| formula | space group | system | functional | mean outward shift of the defect site's first shell of neighbours [Å] | largest shift of a host atom [Å] |
|---|---|---|---|---|---|
| FeRu2Ta | Fm-3m | point defect Ru_Ta (q = 0), 32-atom cell | r²SCAN | -0.013 | 0.017 |
| Cu4Ni | I4/mmm | point defect V_Ni (q = 0), 25-atom cell | r²SCAN | -0.019 | 0.040 |
| ordered Hf0.5Zr0.5Sb0.5As0.5 | P-6m2 | point defect Sb_Zr (q = 0), 32-atom cell | r²SCAN | 0.076 | 0.196 |
| ordered Hf0.8Zr0.2Se1.6Te0.4 | P3m1 | point defect Te_Se (q = 0) (site 3 of 8), 45-atom cell | r2SCAN+D3(BJ) | 0.080 | 0.096 |
| Al3Cu2Pt3 | P4mm | point defect V_Cu (q = 0) (next to 4 Al and 8 Pt), 32-atom cell | r²SCAN | -0.032 | 0.104 |
| La2MoO6 | P21/c | neutral La vacancy, 36-atom cell | HSE | 0.244 | 1.147 |
| GaTi3 | Pm-3n | point defect Ga_Ti (q = 0), 32-atom cell | r²SCAN | 0.011 | 0.057 |
| PdCo7 | P-6m2 | point defect V_Co (q = 0) (site 2 of 3), 24-atom cell | GGA-PBEsol | -0.013 | 0.139 |